Calculated properties

* one Zr atom filling a monovacancy 2.3 Å beneath the Ru(10-11) surface: rev-vdW-DF2 Zr height above the topmost atoms of the clean surface -2.21 Å, off-site displacement of Zr 0.07 Å, Zr–Ru nearest-neighbour distance 2.61 Å, atoms-in-molecules (AIM) charge of zirconium 1.44 e, largest host-lattice atomic displacement u_max 0.14 Å
* Al/Ru-terminated RuAl(110) slab with Zr substituted for one of its top-layer Ru atoms: rev-vdW-DF2 Zr height above the topmost atoms of the clean surface 0.09 Å, off-site displacement of Zr 0.11 Å, Zr–Al nearest-neighbour distance 2.78 Å, Zr–Ru nearest-neighbour distance 2.84 Å, atoms-in-molecules (AIM) charge of zirconium 1.13 e, largest host-lattice atomic displacement u_max 0.29 Å
* Zr in place of one Rh atom in the top plane of the Rh(110) surface: rev-vdW-DF2 Zr height above the topmost atoms of the clean surface 0.18 Å, off-site displacement of Zr 0.18 Å, Zr–Rh nearest-neighbour distance 2.68 Å, atoms-in-molecules (AIM) charge of zirconium 1.46 e, largest host-lattice atomic displacement u_max 0.04 Å